Computed values

copper cobaltite (CuCo2O4) (I41/amd)
functional: DFT-r2SCAN
area of the smallest cell lattice-matched to iron (001) to within 2%: 33 Å²
epitaxial strain on Fe(001) (best simple match): 1.8 %